First-principles data

When the reaction Al(CH2CHCH2)I* → AlI* + CH2CHCH2* on Al-terminated Ni2Al3(10-11) is calculated with r2SCAN+rVV10//rev-vdW-DF2 (remark: the same calculation in rev-vdW-DF2 missed its lab check), the ETS − EIS, with the adsorbed reactant as initial state is 0.84 eV. We ran RPBE//rev-vdW-DF2 on the reaction HCOOH* → CHOH* + O* on Mo(321) precovered with 10.8 F per nm² (1.11 nm² cell) (remark: the reactant is unbound in this method, so this means little) and found that its ETS − EIS, with the adsorbed reactant as initial state is 0.57 eV. When AlCl2F* → AlClF* + Cl* on D0₂₃-ZrAl3(110), Al-terminated is calculated with r2SCAN+rVV10//rev-vdW-DF2 (remark: the same calculation in rev-vdW-DF2 missed its lab check), the ETS − EIS, with the adsorbed reactant as initial state is 0.25 eV and the ETS − E(gas-phase reactant) is -2.22 eV. When the reaction Ti(CH3CH(CH3)O)* → Ti(CH3C(CH3)O)* + H* on Si/Ti-terminated C54-TiSi2(131) (axes a < b < c) is calculated with rev-vdW-DF2 (remark: this method missed its lab check), the ETS − EIS, with the adsorbed reactant as initial state is 0.97 eV.